DD-PBE0 on HSE06 geometries predicts that Pt$_{\mathrm{Ga}}$ in zincblende gallium phosphide (charge -2, spin 1/2, about Cs symmetry, nucleus: P with 4 Ga at 2.35 to 2.38 Å, 5.87 Å from the atom with the most spin, mean of 4 alike) (remark: the isotropic part lacks core polarization) has a ³¹P Fermi contact hyperfine constant of 50.6 MHz and an axial hyperfine parameter b of phosphorus-31 (with A∥ = a + 2b) of 8.17 MHz.